* monoclinic Ag₂CuNpO₆ [C2/m, monoclinic]: r2SCAN+U magnetic polarization J 0.004 T, Fermi-level spin polarization 61 %
* tetragonal Sc₅Ir₄Al [P4/mmm, tetragonal]: DFT-r2SCAN magnetic polarization J 0.005 T, Fermi-level spin polarization 9 %
* monoclinic NpO₂(SO₄) [P2₁/c, monoclinic]: DFT-r2SCAN magnetic polarization J 0.095 T
* EuInI3 [Cmcm]: r2SCAN+rVV10 magnetic polarization J 0.40 T
* orthorhombic Sc₅Sb₂Te₂ [Cmce, orthorhombic]: DFT-r2SCAN magnetic polarization J 0.033 T, Fermi-level spin polarization -23 %
* Cu2U3O8(CO3)2(OH)2·4H2O [P-1]: r2SCAN+rVV10 magnetic polarization J 0.057 T
* rhombohedral Sr₇Ru₆O₂₁ [R3, rhombohedral]: DFT-r2SCAN magnetic polarization J 0.11 T, Fermi-level spin polarization -100 %
* rhombohedral FeGa [R3̄m, rhombohedral]: DFT-r2SCAN magnetic polarization J 1.03 T, Fermi-level spin polarization -64 %
* Y12Fe6In [Im-3]: DFT-r2SCAN magnetic polarization J 0.22 T, Fermi-level spin polarization -12 %
* TiTaCr [Amm2]: DFT-r2SCAN magnetic polarization J 0.16 T, Fermi-level spin polarization 1 %
* Rb2CuMnS4 [Fddd]: r2SCAN+rVV10 magnetic polarization J 0.11 T
* YGe [Cmcm]: DFT-r2SCAN magnetic polarization J 0.023 T, Fermi-level spin polarization -18 %
* rhombohedral Ti₂NbCo₉ [R3̄m, rhombohedral]: DFT-r2SCAN magnetic polarization J 0.87 T, Fermi-level spin polarization -42 %
* monoclinic K₃Mn₂USe₆ [C2/m, monoclinic]: r2SCAN+rVV10 magnetic polarization J 0.41 T
* hexagonal Co₅Ir [P6̄2m, hexagonal]: DFT-r2SCAN magnetic polarization J 1.66 T, Fermi-level spin polarization -64 %
* trigonal Ac₃NiAl₂O₉ [P3̄m1, trigonal]: r2SCAN+U magnetic polarization J 0.066 T, Fermi-level spin polarization 100 %
* monoclinic Ca₆Zn₂N [P2₁/c, monoclinic]: DFT-r2SCAN magnetic polarization J 0.021 T, Fermi-level spin polarization 14 %
* cubic Laves phase HfFe₂: DFT-r2SCAN magnetic polarization J 0.99 T, Fermi-level spin polarization -5 %; vs lab value: saturation moment per atom = 0.973 μB (MgCu2 type)
* NiPt6Al [Fmmm]: DFT-r2SCAN magnetic polarization J 0.20 T, Fermi-level spin polarization -23 %
* monoclinic Rb₂CuMnI₆ [Cm, monoclinic]: r2SCAN+U+rVV10 magnetic polarization J 0.12 T, Fermi-level spin polarization 100 %
* rhombohedral Pb₃PuO₆ [R3̄, rhombohedral]: r2SCAN+U magnetic polarization J 0.14 T
* tetragonal Cr₃FeNi₁₂ [P4/mmm, tetragonal]: DFT-r2SCAN magnetic polarization J 0.97 T, Fermi-level spin polarization 19 %
* rhombohedral K₃CeU₃Te₈ [R3̄m, rhombohedral]: r2SCAN+rVV10 magnetic polarization J 0.18 T, Fermi-level spin polarization 100 %
* cubic ScNi₄Cu [F4̄3m, cubic]: DFT-r2SCAN magnetic polarization J 0.14 T, Fermi-level spin polarization -36 %
* orthorhombic CsVMoF₆ [Imma, orthorhombic]: r2SCAN+U magnetic polarization J 0.45 T
* orthorhombic LiNiSnO₄ [Imma, orthorhombic]: r2SCAN+U magnetic polarization J 0.15 T
* tetragonal La₃In [I4/mmm, tetragonal]: DFT-r2SCAN magnetic polarization J 0.063 T, Fermi-level spin polarization 18 %
* orthorhombic ZnNiMnO(PO₄)₂ [Pnma, orthorhombic]: r2SCAN+U magnetic polarization J 0.073 T
* NaIn2NpBr6 [R3]: r2SCAN+U magnetic polarization J 0.13 T
* monoclinic Rb₂KCeF₆ [P2₁/c, monoclinic]: r2SCAN+U magnetic polarization J 0.056 T
* Ni5CrO4(BO3)2 [Pmc21]: r2SCAN+U magnetic polarization J 0.28 T, Fermi-level spin polarization 100 %
* monoclinic CeVO₃ (cerium(III) vanadium(III) oxide) [P2₁/c, monoclinic]: r2SCAN+U magnetic polarization J 0.19 T